Calculated properties

According to rev-vdW-DF2, the reaction Al(CH3)3* → Al(CH3)2* + CH3* on Al-terminated RuAl(100) precovered with 3.1 (Cp) per nm² (1.61 nm² cell) (remark: this method missed its lab check on clean surfaces' barriers; an adsorbed state may be short-lived; the barrier may be far too high, as the path may not begin at the reactant's lowest pose) has a reverse activation energy relative to the separately adsorbed products of 1.45 eV.
According to r2SCAN+rVV10//rev-vdW-DF2, the reaction SiH2Cl2* → SiH2Cl* + Cl* on Si-terminated tetragonal WSi2(112) precovered with 14.5 Si per nm² (1.24 nm² cell) (remark: the same calculation in rev-vdW-DF2 missed its lab check on clean surfaces' barriers; the surface itself rearranges; the layer rearranges into a lower form than its reference; the search may have missed a lower arrangement of the layer) has a reverse activation energy relative to the separately adsorbed products of 1.89 eV.
According to RPBE//rev-vdW-DF2, Si₂H₆* → SiH₃SiH₂* + H* on F-precovered, Si-terminated Mo₃Si(110) (17.7 F/nm²) (1.35 nm² cell) (remark: the surface itself rearranges; the layer rearranges into a higher form than its reference, and a lower one may exist; an adsorbed state may be short-lived) has a reverse activation energy relative to the separately adsorbed products of 1.66 eV.
According to rev-vdW-DF2, the reaction AlH(CH3)2* → AlH(CH3)* + CH3* on Al-terminated Al3Ti(110) precovered with 3.6 CH3CH(CH3)O per nm² (1.4 nm² cell) (remark: this method missed its lab check on clean surfaces' barriers; the layer rearranges into a higher form than its reference, and a lower one may exist; only an estimate, as no saddle converged) has a reverse activation energy relative to the separately adsorbed products of 0.70 eV and an apparent activation energy relative to the gas-phase reactant of -0.94 eV.
At the RPBE//rev-vdW-DF2 level, the reaction SiH3CH3* → SiH2CH3* + H* on Si-terminated NiSi2(111) precovered with 5.2 CH3 per nm² (1.15 nm² cell) shows a reverse activation energy relative to the separately adsorbed products of 1.29 eV, an apparent activation energy relative to the gas-phase reactant of 1.50 eV and a change in transition-state energy from the clean surface, with both energies relative to the gas of 0.47 eV.
At the RPBE//rev-vdW-DF2 level, Si₃H₈* scission to SiH₃SiHSiH₃* + H* over Ni-terminated δ-phase Ni₂Si (100) (lattice axes b < a < c) carrying 2.9 preadsorbed CH₂CHCH₂ per nm² (1.05 nm² cell) (remark: the layer rearranges into a higher form than its reference, and a lower one may exist; an adsorbate has partly split; an adsorbed state may be short-lived) shows a reverse activation energy relative to the separately adsorbed products of 0.34 eV.
At the RPBE//rev-vdW-DF2 level, the reaction HF* → F* + H* on Si-terminated PtSi(011) (axes b < a < c) precovered with 5.7 F per nm² (1.58 nm² cell) (remark: the surface itself rearranges; the layer rearranges into a lower form than its reference; an adsorbed state may be short-lived; counts from the reactant's rearranged layer; the top may be too high, as its layer is in a higher form than the reactant's) shows a reverse activation energy relative to the separately adsorbed products of 1.61 eV.
According to rev-vdW-DF2, the reaction NH* → H* + N* on Al/Ni-terminated NiAl(110) precovered with 7.5 Al(CH3) per nm² (0.94 nm² cell) (remark: this method missed its lab check on clean surfaces' barriers; the barrier may be too high, as the path starts above the reactants' lowest state; the surface itself rearranges; the layer rearranges into a higher form than its reference, and a lower one may exist) has a reverse activation energy relative to the separately adsorbed products of 1.99 eV and a change in transition-state energy from the clean surface, with both energies relative to the gas of 1.65 eV.